Simulation summary

r²SCAN+U run on Sr2FeOsO6 [Fm-3m, cubic] finished: energy above hull = 8 meV/atom, density = 7.02 g/cm³, formation energy with spin-orbit coupling = -2.298 eV/atom